Calculated properties

crystal & case & functional & remark & E_vac − E_VBM [eV] \\
\hline
PtTe2 & sheet & GGA-PBEsol & - & 4.76 \\
TiNI & sheet, +1% uniaxial strain along a shortest lattice vector & MS2 & - & 5.53 \\
MnBi2S4 & 2D slab & RPBE & - & 5.64 \\
cadmium dibromide (CdBr2) & 2D slab, cell parameters taken from CdCl2 & r²SCAN & - & 7.37 \\
In8Te2Se5S & sheet, +3% uniaxial strain in its plane, at right angles to a shortest lattice vector & PBE+D3(BJ) & - & 5.71 \\
aurous chloride (AuCl) & 2D slab, biaxial strain ε_∥ = +0.5% & HSE & - & 6.55 \\
indium oxide chloride (InOCl) & 2D slab, biaxial strain ε_∥ = -1.2% & GGA-PBE & - & 7.66 \\
diantimony trisulfide (Sb2S3) & 2D slab, uniaxial strain of +2% in the sheet plane, transverse to the shortest primitive vector, no Poisson relaxation & LDA & - & 5.57 \\
WTeSe & 2D slab, biaxial strain ε_∥ = +0.75% & GGA-PBE & - & 4.84 \\
stannous selenide (SnSe) & 2D slab & r²SCAN & doubtful: it relaxed to a cell whose proportions differ from the given one's by over 8% & 4.79 \\
germanium(II) telluride (GeTe) & 2D slab, biaxial strain ε_∥ = +1.5% & HSE06@PBE & - & 4.32 \\
ordered GeS0.5Se0.25Te0.25 & 2D slab & GGA-PBE & - & 4.55 \\
ordered InTe0.25Se0.25S0.5 & 2D slab & GGA-PBEsol & doubtful & 5.57 \\
CdSn3O4 & sheet & PW91 & doubtful & 5.12 \\
cadmium dichloride (CdCl2) & 2D slab, biaxial strain ε_∥ = -1% & HSE & - & 8.86 \\
WSSe & 2D slab, biaxial strain ε_∥ = +1.6% & GGA-PBE & doubtful & 5.02 \\
ZnGeCl6 & 2D slab & HSE06@PBE & - & 8.71 \\
ordered W0.5Mo0.5S2 & 2D slab, biaxial strain ε_∥ = -1.5% & GGA-PBEsol & - & 5.79 \\
ZrPtSe4 & 2D slab & revPBE & - & 5.15 \\
ordered Cd0.5Hg0.5Br2 & 2D slab, cell parameters taken from CdHgCl4 & LDA & - & 6.90 \\
ordered Hf0.75Ti0.25S0.25Se1.75 & 2D slab & GGA-PBE & - & 5.46 \\
elemental bismuth (Bi) & 2D slab & HSE06@PBE & - & 4.41 \\
BiInBr6 & 2D slab, biaxial strain ε_∥ = +1.2% & LDA & - & 7.00 \\
Mg2ZnCl6 & sheet & HSE06@PBE & - & 9.03 \\
ordered In0.5Ga0.5Se & 2D slab & HSE06@PBE & doubtful & 6.43 \\
AgCrP2Se6 & 2D slab, uniaxial strain of +3.6% in the sheet plane, transverse to the shortest primitive vector, no Poisson relaxation & LDA & - & 5.50 \\
Bi2Al2As3Br3 & 2D slab & r²SCAN+rVV10 & doubtful & 5.44 \\
ordered Hf0.5Zr0.25Ti0.25NBr & 2D slab & GGA-PBE & doubtful & 6.38 \\
ordered PbSe0.5Te0.5 & 2D slab & rev-vdW-DF2 & - & 4.60 \\
Y2OSe2 & 2D slab, cell parameters taken from Bi2OSe2 & r²SCAN & - & 4.88 \\
W2MoS3Se3 & 2D slab & GGA-PBEsol & doubtful & 5.48 \\
plumbous chloride (PbCl2) & 2D slab, biaxial strain ε_∥ = +4.5% & GGA-PBE & - & 7.41 \\